With PBE0-D3(BJ), we obtain for gaseous NbI a R(Nb-I), central atom-ligand of 2.643 Å, an intrinsic atomic orbital (IAO) charge of the central Nb atom of 0.34 e and a net atomic charge of the central niobium atom by Bader partitioning of 0.55 e.